Simulation summary

With PBEsol ΔSCF on r2SCAN+rVV10 geometries, we obtain for a surface Ru atom (bonded to 6 Al and 4 Ru, and to F of the adsorbate; level with the adsorbate-free surface's top heavy atom) beside reacted HF (split into F (on Al and Ru) and H (on Ru)) on bare RuAl(110) (coverage 1.00 per nm²) (remark: its lab check passed, but had no case like this; other products may be lower) an EB(Ru 3d5/2) − EB(substrate Ru 3d5/2) of -0.14 eV.